At the LDA level, the (11-20) surface of Al2BP2As (space group P3m1) (t_film = 9.2 Å) shows an electron affinity of 4.78 eV.

At the r2SCAN+rVV10 level, a neutral Se vacancy (V(Se)) (site 2 of 2) in scandium(III) selenide (Sc2Se3) (space group C2/c) (Se-rich case, periodic cell with 30 atoms) (remark: doubtful: it includes the strain energy of another functional's geometry) shows a formation energy of 4.09 eV.

According to GW (G0W0 from PBEsol), a neutral Si self-interstitial (Si(i)) in Ti3SiO8 (space group Pm) (supercell of 24 atoms) has a theoretical widest gap near the Fermi level of 2.185 eV and a theoretical gap between filled and empty levels of 1.845 eV.

At the vdW-DF3-opt1 level, Cd6SO5 (space group R3) (remark: doubtful: it includes the strain energy of another functional's geometry) shows an energy of mixing from CdO and CdS in the P63mc structure of 22.67 meV/atom.

According to r2SCAN+D3(BJ), Mg2Al2Te2Se3 (space group C2/m) has a volume of 25.2 Å³ per atom.

At the r2SCAN level, Ga2Rb2As2O (space group C2/m) shows a bulk modulus of 34 GPa.

At the HSE06 level, a neutral Si vacancy (V(Si)) (site 4 of 4) in ordered Ge0.125Si0.875 (space group P2/c) (supercell of 32 atoms) shows a theoretical gap between filled and empty levels of 0.000 eV.

At the r2SCAN level, a Sc atom occupying a Zr lattice site (Sc(Zr)) in a sheet of ZrHf2S4Se2 (substituted fraction x = 1/4) shows a lattice constant a of 6.393 Å, a lattice constant b of 11.06 Å, a height between the outermost atoms of 3.225 Å, a mean distance from the doped site to its 6 nearest neighbours of 2.623 Å and a change in area per atom of -0.737 %.